| Compound | Space group | System | Method | Remark | Result |
|---|---|---|---|---|---|
| V4Pt3Co | P4/mmm | - | r²SCAN | - | DOS near E_F (about ±0.2 eV) 1.332 states/eV per atom |
| HfMoCN | R3m | - | AM05 | - | DOS near E_F (about ±0.2 eV) 0.367 states/eV per atom; ⟨v_F⟩ 5.396 10⁵ m/s |
| CoPtCu3Al3 intermetallic | P4mm, no. 99 | - | r²SCAN | - | DOS near E_F (about ±0.2 eV) 0.249 states/eV per atom; spin polarization near the Fermi level 15.51 %; Voigt–Reuss–Hill shear modulus 64.87 GPa; isotropic Young's modulus in the Voigt–Reuss–Hill (VRH) scheme 172.1 GPa; C11 195.4 GPa; C12 147.7 GPa |
| L10 VRh | - | at 12 GPa | r²SCAN | - | DOS near E_F (about ±0.2 eV) 0.983 states/eV per atom; ⟨v_F⟩ 4.784 10⁵ m/s |
| lanthanum nickel indium silicide La2Ni4InSi3 | P-4m2, no. 115 | -4.5% uniaxial strain along [100], other dimensions held | BEEF-vdW | - | DOS near E_F (about ±0.2 eV) 0.707 states/eV per atom; E(ε) − E(0) 21.09 meV atom⁻¹; uniaxial stress (+ tensile, − compressive) -8.814 GPa |
| LaZn4Ga2 | Cmmm | at 5 GPa | PBEsol | - | DOS near E_F (about ±0.2 eV) 0.295 states/eV per atom; Voigt–Reuss–Hill shear modulus 50.32 GPa; isotropic Young's modulus in the Voigt–Reuss–Hill (VRH) scheme 130.3 GPa; Poisson's ratio (Hill) 0.295; longitudinal sound speed in the polycrystalline material 4.742 km/s; polycrystalline transverse sound velocity 2.556 km/s |
| AgAuBi8 | C222 | - | LDA | doubtful | DOS near E_F (about ±0.2 eV) 0.390 states/eV per atom |
| CoAgCu3 | R3m | -2% biaxial strain in the (0001) plane | BEEF-vdW | - | DOS near E_F (about ±0.2 eV) 0.534 states/eV per atom; spin polarization near the Fermi level -45.15 %; largest single-site spin moment (m_max) 1.712 μB; E(ε) − E(0) 9.618 meV atom⁻¹; mean in-plane stress σ_∥ (positive = tensile) -5.915 GPa |
| Y2Ni2Zn intermetallic | Immm, no. 71 | +1.5% shear strain between [100] and [010] | HSE06 | - | DOS near E_F (about ±0.2 eV) 0.492 states/eV per atom; E(ε) − E(0) 0.648 meV atom⁻¹; σ_shear 0.746 GPa |
| yttrium aluminum silicide Y2AlSi | Amm2, no. 38 | - | WC | - | DOS near E_F (about ±0.2 eV) 0.694 states/eV per atom; ⟨v_F⟩ 3.051 10⁵ m/s |
| CoNi4Cu3 intermetallic | P2/m, no. 10 | +2% biaxial strain in the (001) plane | WC | - | DOS near E_F (about ±0.2 eV) 1.142 states/eV per atom; spin polarization near the Fermi level -62.80 %; largest single-site spin moment (m_max) 1.740 μB |
| TiV4Pt3 intermetallic | Cmmm, no. 65 | - | r²SCAN | - | DOS near E_F (about ±0.2 eV) 0.935 states/eV per atom |